Simulation summary

Crystal  Space group  System  Method  Result
Co$_2$Ni$_2$Cu$_3$  Imm2  uniaxial ε_[001] = -1.5%, ε$_⊥$ = 0  EAM (force field)  strain energy E$_s$ 2.331 meV atom⁻¹; σ$_{uniaxial}$ (tensile > 0) -4.541 GPa
Ta$_2$Co  I4/mcm  +0.8% [001] uniaxial strain  PET-OMAD-S (machine-learned potential)  strain energy E$_s$ 0.642 meV atom⁻¹; σ$_{uniaxial}$ (tensile > 0) 1.692 GPa
TiCoSi  Pnma  (001)-plane biaxial strain: -1.6%  SevenNet-l3i5 (machine-learned potential)  strain energy E$_s$ 4.886 meV atom⁻¹; average in-plane stress (σ$_{xx}$ + σ$_{yy}$)/2 (tensile > 0) -3.815 GPa
Cu$_2$HgSnSe$_2$S$_2$  Fmm2  (001)-plane biaxial strain: +1.6%  PBEsol  strain energy E$_s$ 2.174 meV atom⁻¹; average in-plane stress (σ$_{xx}$ + σ$_{yy}$)/2 (tensile > 0) 1.008 GPa
PuRh$_3$  Pm$\bar{3}$m  (111)-plane biaxial strain: +1.2%  PET-OMat-S (machine-learned potential)  strain energy E$_s$ 4.251 meV atom⁻¹; average in-plane stress (σ$_{xx}$ + σ$_{yy}$)/2 (tensile > 0) 3.370 GPa
In2GaBNP3  P1  -2% biaxial strain in the (010) plane  SevenNet-0+D3(BJ) (machine-learned potential)  strain energy E$_s$ 4.948 meV atom⁻¹; average in-plane stress (σ$_{xx}$ + σ$_{yy}$)/2 (tensile > 0) -2.228 GPa
Ga$_6$AsP$_5$  C222  +0.8% [010] uniaxial strain  GFN1-xTB (tight binding)  strain energy E$_s$ 0.320 meV atom⁻¹; σ$_{uniaxial}$ (tensile > 0) 0.577 GPa
Si  Ia-3  +3% uniaxial strain along [110], other dimensions held  spline MEAM (force field)  strain energy E$_s$ 11.26 meV atom⁻¹; σ$_{uniaxial}$ (tensile > 0) 5.793 GPa
Zn$_6$SSe$_2$Te$_3$  Pm  +3% biaxial strain in (001), no Poisson relaxation  PET-OMat-S (machine-learned potential)  strain energy E$_s$ 16.24 meV atom⁻¹; average in-plane stress (σ$_{xx}$ + σ$_{yy}$)/2 (tensile > 0) 3.125 GPa
SnSiGeO$_6$  P1  (010)-plane biaxial strain: +2.4%  r2SCAN  strain energy E$_s$ 2.339 meV atom⁻¹; average in-plane stress (σ$_{xx}$ + σ$_{yy}$)/2 (tensile > 0) 1.361 GPa
BaCaCdSb$_2$  Cmc2$_1$  +2% [100] uniaxial strain  r2SCAN  strain energy E$_s$ 2.657 meV atom⁻¹; σ$_{uniaxial}$ (tensile > 0) 1.288 GPa
YNiSb  F$\bar{4}$3m  (001)-plane biaxial strain: -0.8%  PBEsol  strain energy E$_s$ 2.280 meV atom⁻¹
rhombohedral indium monoselenide  -  -1% [1$\bar{1}$00] uniaxial strain  r2SCAN+D3(BJ)  strain energy E$_s$ 0.573 meV atom⁻¹; σ$_{uniaxial}$ (tensile > 0) -0.602 GPa
Ag$_6$SeO$_6$  R$\bar{3}$  (11$\bar{2}$0)-plane biaxial strain: -1%  PET-OMat-S (machine-learned potential)  strain energy E$_s$ 0.678 meV atom⁻¹; average in-plane stress (σ$_{xx}$ + σ$_{yy}$)/2 (tensile > 0) -0.735 GPa
Mn$_5$Co  P$\bar{6}$2m  sheared by +3% between the [0001] and [11$\bar{2}$0] axes  MEAM (force field)  strain energy E$_s$ 1.075 meV atom⁻¹; tangential stress 0.949 GPa
bismuth oxytelluride (Bi$_2$O$_2$Te)  I4/mmm  +0.5% [110] uniaxial strain  r2SCAN  strain energy E$_s$ 0.181 meV atom⁻¹; σ$_{uniaxial}$ (tensile > 0) 0.677 GPa